Computed values

At the r²SCAN level, the (100) surface of CoNi2Si6 (I4/mmm) (3.8 Å film) shows a near-Fermi-level density of states (DOS, window half-width ≈ 0.2 eV) of 0.479 states/eV per atom.